{"compound": "barium tin lead oxide Ba2SnPbO6", "space_group": "I4/m", "system": "(100) face, thickness t = 11.8 Å", "method": "PBE0@PBE", "IP [eV]": 7.60}